DFT results

tetragonal RaSrB₂O₅ (P4/nbm) by r²SCAN => crystal density 5.85 g cm⁻³, E_compound − E_competing phases 60 meV per atom, cohesive energy per atom 6.22 eV atom⁻¹
tetragonal MnO (I-4m2) by r²SCAN => highest magnetic moment on any atom 3.86 Bohr magnetons, magnetic polarization J 0.00 T, energetic preference for ferromagnetism over the lowest-lying alternative ordering -277 meV per magnetic atom; vs measured: MnO (Fm-3m): ordered moment = 4.58 μB (for Mn)